formula, space group, method, remark, alloy formation enthalpy from the Cmmm parent compounds Pt4NiAl5 and Pt4NiCo5 [meV per atom]
Pt4NiAl2Co3 intermetallic, Amm2, HSE06, doubtful: the cell and its end members may not have kept one structure, -79.63